Relaxed structures from a DFT study of these cases:
- a 2-atom W cluster on bare monoclinic ZrO2(-111)
- a single W adatom on bare monoclinic ZrO2(-111)
- a 3-atom W cluster on bare monoclinic ZrO2(-111)
- a 4-atom W cluster on bare monoclinic ZrO2(-111)
- a 5-atom W cluster on bare monoclinic ZrO2(-111)
- a 6-atom W cluster on bare monoclinic ZrO2(-111)

They can include metastable forms and reference structures, such as a clean host or a free molecule. Learned potentials proposed many of the starting structures, and made any amorphous part.

A slab (O72W5Zr36), relaxed in r2SCAN+rVV10 with the first 36 atoms held:
113
Lattice="11.9703 0 0 -4.9808 11.1149 0 0 0 27.3" pbc="T T F"
O 8.003 3.232 2
O 2.352 6.937 2
O -3.298 10.642 2
O 10.682 0.442 2.446
O 5.032 4.147 2.446
O -0.619 7.852 2.446
O 4.436 0.532 2.537
O -1.214 4.237 2.537
O 5.106 7.942 2.537
O 8.232 0.659 2.926
Zr 9.528 2.347 2.899
O 2.582 4.364 2.926
Zr 3.877 6.052 2.899
O -3.069 8.069 2.926
Zr -1.773 9.757 2.899
O 1.8 2.027 3.142
O 8.12 5.732 3.142
O 2.47 9.437 3.142
Zr 3.832 2.599 3.155
Zr -1.819 6.304 3.155
Zr 4.501 10.009 3.155
Zr 6.307 0.128 3.431
Zr 0.589 0.353 3.428
Zr 0.657 3.833 3.431
Zr 6.909 4.058 3.428
Zr 6.976 7.538 3.431
Zr 1.258 7.762 3.428
O 5.876 2.143 3.948
O 0.226 5.848 3.948
O 6.546 9.553 3.948
O -0.562 2.257 4.149
O 5.758 5.962 4.149
O 0.108 9.667 4.149
O 8.593 3.098 4.498
O 2.943 6.803 4.498
O -2.708 10.508 4.498
O 3.78 2.957 5.143
O -1.871 6.664 5.145
O 4.43 10.381 5.121
O 6.701 0.223 5.515
O 1.047 3.925 5.516
O 7.356 7.584 5.516
O 0.239 0.331 5.724
O 6.579 4.02 5.74
O 0.913 7.715 5.74
Zr 5.554 2.066 6.047
Zr -0.113 5.781 6.058
Zr 6.2 9.483 6.064
O 4.263 0.482 6.198
O -1.399 4.176 6.187
O 4.921 7.855 6.219
Zr -0.277 2.294 6.306
Zr 6.039 5.998 6.307
Zr 0.4 9.717 6.301
Zr 8.628 3.615 6.505
Zr 2.959 7.322 6.509
Zr -2.689 11.016 6.487
O 4.064 5.435 6.586
O -1.537 9.133 6.608
O 9.758 1.739 6.663
Zr 2.805 3.846 6.747
Zr 8.474 0.104 6.777
Zr -2.841 7.56 6.754
O 1.785 1.898 7.072
O 8.107 5.61 7.116
O 2.421 9.31 7.087
O -3.973 9.4 7.173
O 7.311 2.001 7.306
O 1.634 5.685 7.315
O 5.138 10.258 7.609
O 4.596 2.981 7.668
O -1.067 6.624 7.704
O 0.39 10.213 8.347
O -0.19 2.918 8.353
O 6.006 6.323 8.374
O -2.297 11.089 8.623
O 8.93 3.687 8.661
O 3.219 7.357 8.658
O 8.118 0.068 8.916
O 2.479 3.759 8.865
O -3.13 7.513 8.866
O 0.132 0.235 9.166
Zr 1.53 1.781 9.294
Zr 7.799 5.55 9.336
Zr 7.695 2.096 9.376
Zr 1.982 5.749 9.384
Zr 2.047 9.276 9.397
Zr -3.602 9.561 9.353
Zr 4.55 3.34 9.64
O 6.362 8.821 9.595
Zr -1.14 7.013 9.698
O 0.871 7.564 9.672
Zr 5.185 10.756 9.703
O 6.598 3.927 9.794
O 5.776 1.579 9.867
Zr -1.201 3.522 9.921
Zr 4.95 7.191 9.895
Zr -0.521 11.034 9.953
O 0.148 5.187 10.051
O 3.367 1.83 10.344
O 9.54 1.769 10.274
O 3.874 5.391 10.312
O -2.329 5.441 10.359
O -1.618 9.054 10.448
O 3.833 9.069 10.532
O 1.021 10.133 10.843
O 0.271 2.323 10.927
O 6.795 6.569 10.885
W 6.921 8.464 11.603
W 0.154 0.361 11.745
W -3.086 9.746 11.995
W 5.031 9.771 12.288
W 6.886 10.295 13.754

A slab (O72W5Zr36), relaxed in r2SCAN+rVV10 with the first 36 atoms held:
113
Lattice="11.9703 0 0 -4.9808 11.1149 0 0 0 27.3" pbc="T T F"
O 8.003 3.232 2
O 2.352 6.937 2
O -3.298 10.642 2
O 10.682 0.442 2.446
O 5.032 4.147 2.446
O -0.619 7.852 2.446
O 4.436 0.532 2.537
O -1.214 4.237 2.537
O 5.106 7.942 2.537
O 8.232 0.659 2.926
Zr 9.528 2.347 2.899
O 2.582 4.364 2.926
Zr 3.877 6.052 2.899
O -3.069 8.069 2.926
Zr -1.773 9.757 2.899
O 1.8 2.027 3.142
O 8.12 5.732 3.142
O 2.47 9.437 3.142
Zr 3.832 2.599 3.155
Zr -1.819 6.304 3.155
Zr 4.501 10.009 3.155
Zr 6.307 0.128 3.431
Zr 0.589 0.353 3.428
Zr 0.657 3.833 3.431
Zr 6.909 4.058 3.428
Zr 6.976 7.538 3.431
Zr 1.258 7.762 3.428
O 5.876 2.143 3.948
O 0.226 5.848 3.948
O 6.546 9.553 3.948
O -0.562 2.257 4.149
O 5.758 5.962 4.149
O 0.108 9.667 4.149
O 8.593 3.098 4.498
O 2.943 6.803 4.498
O -2.708 10.508 4.498
O 3.748 2.933 5.113
O 4.453 10.344 5.139
O -1.889 6.628 5.155
O 6.686 0.175 5.517
O 1.021 3.926 5.502
O 7.373 7.619 5.522
O 0.248 0.286 5.746
O 6.564 4.03 5.719
O 0.918 7.719 5.734
Zr -0.119 5.775 6.05
Zr 5.538 2.073 6.068
Zr 6.232 9.473 6.052
O 4.934 7.885 6.224
O 4.268 0.453 6.286
Zr -0.267 2.28 6.319
O -1.37 4.173 6.311
Zr 6.042 5.988 6.291
Zr 0.391 9.691 6.324
Zr 8.62 3.595 6.525
Zr 2.975 7.314 6.486
Zr -2.677 11.007 6.519
O 9.754 1.709 6.559
O 4.067 5.469 6.572
O -1.588 9.124 6.562
Zr 8.469 0.139 6.729
Zr 2.791 3.841 6.713
Zr -2.848 7.524 6.78
O 1.785 1.887 7.049
O 8.098 5.581 7.098
O 2.473 9.299 7.084
O 7.344 2 7.174
O 1.632 5.695 7.292
O -3.986 9.377 7.342
O 4.537 3.092 7.535
O -1.051 6.717 7.691
O 5.276 10.346 7.667
O 6.061 6.456 8.343
O -0.33 2.549 8.384
O 0.362 9.884 8.401
O 8.886 3.639 8.724
O 3.198 7.351 8.651
O -2.386 11.081 8.714
O 8.139 0 8.832
O 2.371 3.715 8.834
O -3.179 7.396 8.907
O 5.537 1.4 9.118
Zr 2.153 9.187 9.294
Zr 1.352 1.802 9.379
Zr 7.564 1.956 9.359
Zr 7.763 5.484 9.384
Zr 1.957 5.764 9.357
Zr -3.591 9.441 9.418
Zr 4.362 3.343 9.574
O 6.405 3.844 9.56
Zr -1.115 7.051 9.678
Zr 5.231 10.599 9.656
O 0.261 0.067 9.806
O 0.002 5.224 9.781
Zr 5.094 7.178 9.921
O 0.919 7.568 9.875
O 6.467 8.816 9.902
Zr -0.527 11.04 9.915
Zr -1.217 3.516 10.05
O 3.808 5.38 10.202
O -1.731 9.037 10.305
O 9.746 1.468 10.352
O 3.999 9.084 10.358
O 3.322 1.771 10.565
O -2.385 5.546 10.632
O 0.427 2.707 10.834
O 6.507 6.121 10.89
O 1.237 10.299 10.881
W 6.603 3.576 11.595
W 8.662 2.289 11.898
W 6.5 0.752 12.092
W 4.649 2.122 12.227
W 8.863 4.611 12.275

A slab (O72W5Zr36), relaxed in r2SCAN+rVV10 with the first 36 atoms held:
113
Lattice="11.9703 0 0 -4.9808 11.1149 0 0 0 27.3" pbc="T T F"
O 8.003 3.232 2
O 2.352 6.937 2
O -3.298 10.642 2
O 10.682 0.442 2.446
O 5.032 4.147 2.446
O -0.619 7.852 2.446
O 4.436 0.532 2.537
O -1.214 4.237 2.537
O 5.106 7.942 2.537
O 8.232 0.659 2.926
Zr 9.528 2.347 2.899
O 2.582 4.364 2.926
Zr 3.877 6.052 2.899
O -3.069 8.069 2.926
Zr -1.773 9.757 2.899
O 1.8 2.027 3.142
O 8.12 5.732 3.142
O 2.47 9.437 3.142
Zr 3.832 2.599 3.155
Zr -1.819 6.304 3.155
Zr 4.501 10.009 3.155
Zr 6.307 0.128 3.431
Zr 0.589 0.353 3.428
Zr 0.657 3.833 3.431
Zr 6.909 4.058 3.428
Zr 6.976 7.538 3.431
Zr 1.258 7.762 3.428
O 5.876 2.143 3.948
O 0.226 5.848 3.948
O 6.546 9.553 3.948
O -0.562 2.257 4.149
O 5.758 5.962 4.149
O 0.108 9.667 4.149
O 8.593 3.098 4.498
O 2.943 6.803 4.498
O -2.708 10.508 4.498
O 3.787 2.964 5.13
O -1.89 6.686 5.145
O 4.449 10.377 5.138
O 6.703 0.21 5.508
O 1.035 3.927 5.504
O 7.378 7.617 5.523
O 0.231 0.3 5.743
O 6.568 4.011 5.74
O 0.918 7.727 5.736
Zr 5.545 2.051 6.047
Zr -0.147 5.802 6.052
Zr 6.238 9.473 6.085
O 4.242 0.479 6.205
O -1.409 4.17 6.185
O 4.928 7.871 6.183
Zr -0.288 2.299 6.284
Zr 6.062 6.004 6.281
Zr 0.397 9.718 6.302
Zr 8.613 3.618 6.511
Zr 2.976 7.307 6.487
Zr -2.713 10.981 6.511
O 9.744 1.721 6.637
O 4.096 5.425 6.613
O -1.543 9.154 6.611
Zr 2.797 3.849 6.707
Zr 8.469 0.105 6.761
Zr -2.844 7.569 6.84
O 1.769 1.905 7.027
O 8.092 5.606 7.105
O 2.485 9.275 7.075
O 7.3 1.973 7.298
O 1.638 5.694 7.275
O -3.985 9.392 7.324
O 4.561 2.922 7.667
O -1.11 6.626 7.672
O 5.195 10.294 7.676
O -0.221 2.849 8.327
O 6.046 6.512 8.31
O 0.608 10.358 8.274
O 2.591 0.095 8.644
O 8.935 3.639 8.637
O 3.235 7.345 8.639
O 2.457 3.772 8.806
O 8.114 0.043 8.911
O -3.197 7.444 8.971
Zr 1.523 1.866 9.242
Zr 1.991 5.753 9.341
Zr 2.126 9.19 9.309
O 0.148 0.227 9.408
Zr 7.679 2.075 9.358
Zr 7.756 5.582 9.395
O -1.324 9.079 9.548
Zr 4.545 3.396 9.618
O 6.558 3.903 9.576
O 0.918 7.523 9.647
Zr -3.495 9.514 9.646
Zr 4.404 0.074 9.741
Zr -1.153 6.92 9.745
Zr 5.111 10.714 9.698
Zr -1.265 3.534 9.886
O 0.12 5.154 9.942
Zr 5.059 7.196 9.877
O 6.373 8.892 9.943
O 5.814 1.601 10.008
O 9.527 1.711 10.287
O 3.341 1.916 10.334
O 3.872 5.372 10.261
O -2.38 5.334 10.422
O 3.931 9.098 10.386
O 6.589 6.34 10.833
O 0.227 2.49 10.927
O 0.96 9.883 10.932
W 0.263 0.525 11.493
W -0.806 9.227 11.477
W 6.939 9.32 11.896
W -2.661 10.631 12.522
W -2.942 8.369 12.678

A slab (O72W5Zr36), relaxed in r2SCAN+rVV10 with the first 36 atoms held:
113
Lattice="11.9703 0 0 -4.9808 11.1149 0 0 0 27.3" pbc="T T F"
O 8.003 3.232 2
O 2.352 6.937 2
O -3.298 10.642 2
O 10.682 0.442 2.446
O 5.032 4.147 2.446
O -0.619 7.852 2.446
O 4.436 0.532 2.537
O -1.214 4.237 2.537
O 5.106 7.942 2.537
O 8.232 0.659 2.926
Zr 9.528 2.347 2.899
O 2.582 4.364 2.926
Zr 3.877 6.052 2.899
O -3.069 8.069 2.926
Zr -1.773 9.757 2.899
O 1.8 2.027 3.142
O 8.12 5.732 3.142
O 2.47 9.437 3.142
Zr 3.832 2.599 3.155
Zr -1.819 6.304 3.155
Zr 4.501 10.009 3.155
Zr 6.307 0.128 3.431
Zr 0.589 0.353 3.428
Zr 0.657 3.833 3.431
Zr 6.909 4.058 3.428
Zr 6.976 7.538 3.431
Zr 1.258 7.762 3.428
O 5.876 2.143 3.948
O 0.226 5.848 3.948
O 6.546 9.553 3.948
O -0.562 2.257 4.149
O 5.758 5.962 4.149
O 0.108 9.667 4.149
O 8.593 3.098 4.498
O 2.943 6.803 4.498
O -2.708 10.508 4.498
O 3.763 2.947 5.132
O -1.876 6.643 5.138
O 4.437 10.352 5.146
O 6.687 0.178 5.52
O 1.043 3.928 5.515
O 7.361 7.62 5.51
O 0.24 0.301 5.742
O 6.56 4.022 5.729
O 0.924 7.72 5.732
Zr -0.102 5.769 6.047
Zr 5.542 2.071 6.069
Zr 6.206 9.484 6.052
O -1.39 4.181 6.247
O 4.929 7.875 6.218
O 4.263 0.459 6.274
Zr -0.27 2.301 6.318
Zr 6.037 5.993 6.29
Zr 0.393 9.695 6.309
Zr 8.613 3.574 6.505
Zr 2.974 7.309 6.505
Zr -2.697 11.021 6.51
O 9.742 1.711 6.578
O 4.091 5.443 6.609
O -1.586 9.136 6.553
Zr -2.843 7.556 6.727
Zr 8.455 0.139 6.766
Zr 2.812 3.819 6.764
O 1.776 1.897 7.069
O 8.102 5.587 7.065
O 2.455 9.291 7.116
O 7.315 1.984 7.224
O 1.653 5.701 7.304
O -4.021 9.381 7.3
O 4.541 2.967 7.637
O -1.049 6.709 7.655
O 5.254 10.338 7.694
O -0.318 2.701 8.345
O 6.095 6.49 8.362
O 0.347 9.971 8.378
O -2.448 11.012 8.642
O 8.911 3.675 8.677
O 3.285 7.347 8.668
O -3.191 7.45 8.825
O 8.13 0.023 8.87
O 2.437 3.756 8.878
Zr 7.882 5.506 9.262
Zr 1.311 1.829 9.393
Zr 7.664 2.035 9.443
Zr 2.031 5.778 9.382
Zr 2.146 9.224 9.357
Zr -3.658 9.429 9.386
O 5.635 1.386 9.543
O 6.444 3.865 9.569
Zr -1.093 7.07 9.628
Zr 4.389 3.237 9.698
Zr 5.183 10.647 9.693
O 0.217 0.084 9.758
O 0.956 7.608 9.811
O 0.115 5.287 9.861
Zr 5.115 7.156 9.939
Zr -0.68 10.923 9.862
Zr -1.215 3.65 9.993
O 6.452 8.805 9.979
O 9.744 1.532 10.305
O 3.193 1.692 10.344
O 3.865 5.391 10.298
O -2.299 5.584 10.309
O -1.782 9.066 10.301
O 3.983 9.084 10.381
O 0.366 2.742 10.835
O 6.65 6 10.923
O 1.098 10.236 10.915
W 6.331 0.979 11.67
W 6.719 3.991 11.664
W 8.646 2.467 11.947
W 4.995 2.795 12.734
W 7.095 2.05 13.697

A slab (O72W5Zr36, net moment 2 μB), relaxed in r2SCAN+rVV10 with the first 36 atoms held:
113
Lattice="11.9703 0 0 -4.9808 11.1149 0 0 0 27.3" pbc="T T F"
O 8.003 3.232 2
O 2.352 6.937 2
O -3.298 10.642 2
O 10.682 0.442 2.446
O 5.032 4.147 2.446
O -0.619 7.852 2.446
O 4.436 0.532 2.537
O -1.214 4.237 2.537
O 5.106 7.942 2.537
O 8.232 0.659 2.926
Zr 9.528 2.347 2.899
O 2.582 4.364 2.926
Zr 3.877 6.052 2.899
O -3.069 8.069 2.926
Zr -1.773 9.757 2.899
O 1.8 2.027 3.142
O 8.12 5.732 3.142
O 2.47 9.437 3.142
Zr 3.832 2.599 3.155
Zr -1.819 6.304 3.155
Zr 4.501 10.009 3.155
Zr 6.307 0.128 3.431
Zr 0.589 0.353 3.428
Zr 0.657 3.833 3.431
Zr 6.909 4.058 3.428
Zr 6.976 7.538 3.431
Zr 1.258 7.762 3.428
O 5.876 2.143 3.948
O 0.226 5.848 3.948
O 6.546 9.553 3.948
O -0.562 2.257 4.149
O 5.758 5.962 4.149
O 0.108 9.667 4.149
O 8.593 3.098 4.498
O 2.943 6.803 4.498
O -2.708 10.508 4.498
O 3.765 2.945 5.144
O -1.884 6.659 5.125
O 4.441 10.342 5.144
O 6.693 0.206 5.508
O 1.038 3.887 5.521
O 7.358 7.63 5.512
O 0.257 0.313 5.73
O 6.559 3.998 5.74
O 0.908 7.729 5.727
Zr 5.535 2.066 6.045
Zr -0.101 5.779 6.065
Zr 6.214 9.474 6.05
O 4.25 0.468 6.211
Zr -0.277 2.283 6.3
O -1.383 4.159 6.271
Zr 6.051 5.994 6.307
O 4.939 7.884 6.26
Zr 0.391 9.697 6.296
O 9.715 1.714 6.546
Zr 8.61 3.598 6.498
Zr 2.965 7.293 6.521
Zr -2.682 11.024 6.508
O 4.093 5.425 6.584
O -1.562 9.156 6.625
Zr 8.453 0.124 6.743
Zr 2.801 3.857 6.772
Zr -2.844 7.532 6.751
O 1.773 1.894 7.137
O 8.106 5.591 7.055
O 2.449 9.291 7.073
O 1.671 5.71 7.223
O 7.282 1.948 7.306
O -4.001 9.408 7.3
O -1.138 6.661 7.612
O 4.582 2.928 7.672
O 5.276 10.417 7.671
O 6.015 6.34 8.34
O 0.461 10.251 8.342
O -0.34 2.545 8.379
O 8.862 3.587 8.618
O 3.333 7.456 8.731
O -2.414 11.061 8.673
O 8.139 0.016 8.865
O 2.48 3.753 8.87
O -3.223 7.448 8.864
Zr 2.162 9.243 9.328
Zr 1.455 1.877 9.395
Zr 7.656 2.015 9.382
Zr 7.691 5.496 9.354
O 0.762 7.641 9.41
Zr -3.616 9.476 9.379
O -0.023 5.137 9.482
Zr 2.034 5.801 9.454
Zr 5.255 10.81 9.647
Zr 4.538 3.214 9.661
O 6.57 3.779 9.743
Zr -1.228 6.924 9.651
Zr -1.322 3.545 9.832
O 6.399 8.985 9.785
O 0.282 0.219 9.882
Zr -0.581 10.901 9.906
O 5.778 1.411 9.955
Zr 5.184 7.303 9.984
O 9.543 1.672 10.299
O 4.18 5.164 10.326
O 9.568 5.353 10.333
O -1.799 9.072 10.276
O 3.293 1.701 10.386
O 4.04 9.415 10.621
O 6.751 6.418 10.81
O 0.389 3.015 10.923
O 0.796 9.8 10.928
W 0.806 5.002 11.626
W 1.056 7.76 11.59
W 3.271 5.925 12.064
W 3.294 8.287 12.158
W 1.405 6.262 13.577

A slab (O72W5Zr36), relaxed in r2SCAN+rVV10 with the first 36 atoms held:
113
Lattice="11.9703 0 0 -4.9808 11.1149 0 0 0 27.3" pbc="T T F"
O 8.003 3.232 2
O 2.352 6.937 2
O -3.298 10.642 2
O 10.682 0.442 2.446
O 5.032 4.147 2.446
O -0.619 7.852 2.446
O 4.436 0.532 2.537
O -1.214 4.237 2.537
O 5.106 7.942 2.537
O 8.232 0.659 2.926
Zr 9.528 2.347 2.899
O 2.582 4.364 2.926
Zr 3.877 6.052 2.899
O -3.069 8.069 2.926
Zr -1.773 9.757 2.899
O 1.8 2.027 3.142
O 8.12 5.732 3.142
O 2.47 9.437 3.142
Zr 3.832 2.599 3.155
Zr -1.819 6.304 3.155
Zr 4.501 10.009 3.155
Zr 6.307 0.128 3.431
Zr 0.589 0.353 3.428
Zr 0.657 3.833 3.431
Zr 6.909 4.058 3.428
Zr 6.976 7.538 3.431
Zr 1.258 7.762 3.428
O 5.876 2.143 3.948
O 0.226 5.848 3.948
O 6.546 9.553 3.948
O -0.562 2.257 4.149
O 5.758 5.962 4.149
O 0.108 9.667 4.149
O 8.593 3.098 4.498
O 2.943 6.803 4.498
O -2.708 10.508 4.498
O 3.771 2.959 5.143
O -1.906 6.66 5.111
O 4.458 10.375 5.138
O 6.693 0.22 5.509
O 1.049 3.867 5.524
O 7.364 7.63 5.512
O 0.26 0.315 5.747
O 6.563 4.016 5.735
O 0.918 7.739 5.728
Zr 5.53 2.071 6.044
Zr -0.118 5.785 6.051
Zr 6.242 9.473 6.064
O 4.249 0.474 6.212
O -1.381 4.146 6.239
O 4.919 7.895 6.188
Zr -0.268 2.284 6.323
Zr 6.043 6.014 6.273
Zr 0.384 9.72 6.307
Zr 8.621 3.616 6.499
Zr 2.959 7.302 6.495
Zr -2.689 10.987 6.539
O 9.73 1.724 6.577
O 4.106 5.431 6.614
O -1.55 9.148 6.599
Zr 8.467 0.147 6.717
Zr 2.799 3.852 6.758
Zr -2.841 7.561 6.776
O 8.077 5.607 7.092
O 2.454 9.319 7.052
O 1.804 1.865 7.173
O 1.668 5.695 7.227
O 7.282 1.974 7.292
O -4.002 9.414 7.334
O -1.157 6.619 7.542
O 4.569 2.939 7.677
O 5.252 10.368 7.677
O 6.073 6.588 8.296
O -0.295 2.59 8.402
O 0.419 10.274 8.374
O 8.899 3.594 8.61
O 3.316 7.392 8.657
O -2.299 10.967 8.712
O 8.132 0.062 8.841
O 2.463 3.787 8.86
O -3.118 7.523 8.916
Zr 2.2 9.244 9.223
Zr 7.686 5.551 9.316
O 0.884 7.614 9.285
Zr 1.48 1.838 9.386
Zr 7.66 2.045 9.356
Zr 2.07 5.801 9.399
O 0.012 5.081 9.518
Zr 4.506 3.365 9.638
O 6.533 3.86 9.585
Zr -1.142 6.857 9.644
Zr -3.58 9.494 9.604
Zr 5.216 10.728 9.645
O 0.249 0.253 9.787
Zr -1.335 3.452 9.92
Zr 5.14 7.291 9.913
O 6.451 8.999 9.922
O 5.796 1.499 10.03
Zr -0.522 11.034 10.003
O 4.03 5.363 10.187
O 9.523 1.652 10.322
O 3.338 1.807 10.339
O 4.008 9.195 10.341
O 9.41 5.181 10.456
O 6.674 6.384 10.792
O 1.063 9.817 10.863
O 0.546 3.016 10.984
O -2.3 10.154 11.187
W 0.548 7.852 11.531
W 0.452 4.958 11.603
W -1.643 8.493 12.03
W -1.783 6.057 12.225
W 0.104 6.606 13.582

A slab (O72W5Zr36), relaxed in PBEsol with the first 36 atoms held:
113
Lattice="11.9703 0 0 -4.9808 11.1149 0 0 0 27.3" pbc="T T F"
O 8.003 3.232 2
O 2.352 6.937 2
O -3.298 10.642 2
O 10.682 0.442 2.446
O 5.032 4.147 2.446
O -0.619 7.852 2.446
O 4.436 0.532 2.537
O -1.214 4.237 2.537
O 5.106 7.942 2.537
O 8.232 0.659 2.926
Zr 9.528 2.347 2.899
O 2.582 4.364 2.926
Zr 3.877 6.052 2.899
O -3.069 8.069 2.926
Zr -1.773 9.757 2.899
O 1.8 2.027 3.142
O 8.12 5.732 3.142
O 2.47 9.437 3.142
Zr 3.832 2.599 3.155
Zr -1.819 6.304 3.155
Zr 4.501 10.009 3.155
Zr 6.307 0.128 3.431
Zr 0.589 0.353 3.428
Zr 0.657 3.833 3.431
Zr 6.909 4.058 3.428
Zr 6.976 7.538 3.431
Zr 1.258 7.762 3.428
O 5.876 2.143 3.948
O 0.226 5.848 3.948
O 6.546 9.553 3.948
O -0.562 2.257 4.149
O 5.758 5.962 4.149
O 0.108 9.667 4.149
O 8.593 3.098 4.498
O 2.943 6.803 4.498
O -2.708 10.508 4.498
O 3.743 2.926 5.106
O -1.89 6.628 5.147
O 4.452 10.338 5.134
O 6.684 0.17 5.512
O 1.013 3.928 5.491
O 7.37 7.619 5.515
O 0.249 0.283 5.732
O 6.563 4.028 5.71
O 0.921 7.721 5.724
Zr -0.128 5.771 6.034
Zr 6.229 9.469 6.04
Zr 5.533 2.064 6.062
O 4.935 7.884 6.221
O 4.261 0.452 6.268
Zr -0.265 2.279 6.294
O -1.374 4.17 6.299
Zr 6.047 5.989 6.28
Zr 0.393 9.693 6.313
O 9.76 1.708 6.548
Zr 8.614 3.592 6.518
Zr 2.973 7.315 6.476
Zr -2.682 11.006 6.509
O 4.065 5.479 6.555
O -1.586 9.127 6.56
Zr 8.476 0.143 6.722
Zr 2.788 3.855 6.692
Zr -2.849 7.526 6.772
O 1.775 1.887 7.034
O 7.354 1.992 7.146
O 8.097 5.579 7.083
O 2.474 9.298 7.08
O 1.632 5.699 7.269
O -3.981 9.379 7.325
O 4.533 3.128 7.502
O 5.276 10.348 7.649
O -1.06 6.713 7.667
O 6.066 6.452 8.332
O -0.333 2.554 8.362
O 0.371 9.893 8.384
O 3.197 7.348 8.639
O 8.879 3.637 8.717
O -2.388 11.095 8.706
O 2.356 3.713 8.803
O 3.162 11.113 8.824
O -3.189 7.391 8.887
O 5.493 1.406 8.987
Zr 1.334 1.799 9.349
Zr 7.524 1.935 9.334
Zr 1.95 5.767 9.326
Zr 2.155 9.179 9.27
Zr 7.772 5.477 9.376
Zr -3.583 9.44 9.393
Zr 4.336 3.35 9.528
O 6.393 3.829 9.542
Zr -1.121 7.056 9.649
Zr 5.236 10.585 9.639
O 0.264 0.058 9.774
O 0.002 5.223 9.753
O 0.915 7.567 9.842
Zr 5.095 7.17 9.895
O 6.473 8.805 9.894
Zr -0.508 11.071 9.87
Zr -1.22 3.516 9.996
O 3.802 5.366 10.161
O -1.732 9.03 10.261
O 4.003 9.069 10.328
O 9.827 1.446 10.358
O 3.337 1.794 10.55
O -2.368 5.566 10.616
O 0.413 2.708 10.803
O 6.47 6.071 10.886
O 1.226 10.305 10.859
W 6.585 3.633 11.553
W 8.668 2.268 11.801
W 6.514 0.82 11.966
W 4.659 2.163 12.179
W 8.813 4.626 12.196

A slab (O72W5Zr36), relaxed in rev-vdW-DF2 with the first 36 atoms held:
113
Lattice="11.9703 0 0 -4.9808 11.1149 0 0 0 27.3" pbc="T T F"
O 8.003 3.232 2
O 2.352 6.937 2
O -3.298 10.642 2
O 10.682 0.442 2.446
O 5.032 4.147 2.446
O -0.619 7.852 2.446
O 4.436 0.532 2.537
O -1.214 4.237 2.537
O 5.106 7.942 2.537
O 8.232 0.659 2.926
Zr 9.528 2.347 2.899
O 2.582 4.364 2.926
Zr 3.877 6.052 2.899
O -3.069 8.069 2.926
Zr -1.773 9.757 2.899
O 1.8 2.027 3.142
O 8.12 5.732 3.142
O 2.47 9.437 3.142
Zr 3.832 2.599 3.155
Zr -1.819 6.304 3.155
Zr 4.501 10.009 3.155
Zr 6.307 0.128 3.431
Zr 0.589 0.353 3.428
Zr 0.657 3.833 3.431
Zr 6.909 4.058 3.428
Zr 6.976 7.538 3.431
Zr 1.258 7.762 3.428
O 5.876 2.143 3.948
O 0.226 5.848 3.948
O 6.546 9.553 3.948
O -0.562 2.257 4.149
O 5.758 5.962 4.149
O 0.108 9.667 4.149
O 8.593 3.098 4.498
O 2.943 6.803 4.498
O -2.708 10.508 4.498
O 3.742 2.927 5.122
O 4.446 10.341 5.15
O -1.895 6.626 5.164
O 6.689 0.175 5.527
O 1.02 3.928 5.508
O 7.374 7.619 5.532
O 6.562 4.024 5.729
O 0.914 7.715 5.746
O 0.244 0.281 5.755
Zr 5.538 2.07 6.077
Zr -0.126 5.773 6.058
Zr 6.228 9.47 6.061
O 4.932 7.881 6.247
O 4.263 0.453 6.3
Zr -0.266 2.28 6.326
O -1.376 4.168 6.33
Zr 6.045 5.987 6.309
Zr 0.391 9.691 6.34
Zr 8.611 3.584 6.542
Zr 2.967 7.305 6.498
Zr -2.685 11 6.532
O 9.753 1.703 6.57
O 4.062 5.467 6.57
O -1.59 9.121 6.575
Zr 2.789 3.838 6.729
Zr 8.468 0.132 6.755
Zr -2.851 7.515 6.804
O 1.779 1.884 7.062
O 8.098 5.573 7.119
O 2.47 9.293 7.105
O 7.34 1.99 7.206
O 1.627 5.685 7.313
O -3.99 9.372 7.366
O 4.546 3.112 7.552
O -1.051 6.712 7.711
O 5.278 10.342 7.691
O -0.339 2.539 8.409
O 6.05 6.425 8.377
O 0.355 9.87 8.428
O 3.192 7.339 8.674
O -2.391 11.087 8.741
O 8.883 3.633 8.769
O 2.364 3.695 8.859
O -3.187 7.385 8.939
O 3.15 11.097 8.871
O 5.501 1.394 9.099
Zr 2.145 9.168 9.326
Zr 1.332 1.795 9.416
Zr 7.543 1.928 9.408
Zr 7.763 5.475 9.44
Zr 1.952 5.751 9.385
Zr -3.59 9.435 9.448
Zr 4.349 3.318 9.595
O 6.401 3.821 9.626
Zr -1.121 7.045 9.71
Zr 5.226 10.576 9.691
O -0.006 5.205 9.792
O 0.258 0.053 9.854
O 0.917 7.552 9.928
O 6.463 8.797 9.93
Zr -0.528 11.037 9.949
Zr 5.084 7.162 9.958
Zr -1.238 3.509 10.065
O 3.799 5.355 10.243
O -1.737 9.036 10.345
O 9.774 1.44 10.405
O 3.99 9.062 10.407
O 3.326 1.766 10.625
O -2.371 5.559 10.694
O 0.405 2.701 10.879
O 6.492 6.114 10.949
O 1.219 10.272 10.929
W 6.594 3.589 11.66
W 8.663 2.259 11.923
W 6.499 0.765 12.093
W 4.642 2.115 12.29
W 8.824 4.626 12.314
